Calculated properties

| Crystal | Symmetry | System | Method | Heat of solution of Ga on Si's site [eV] | Heat of solution of Ga on Si's site at saturation [eV] | Change of volume by one atom of Ga on Si's site [Å³] |
|---|---|---|---|---|---|---|
| LuTc2SiC | Cmcm | dilute Ga solute | DFT (r2SCAN) | -0.07 | 0.24 | 1.7 |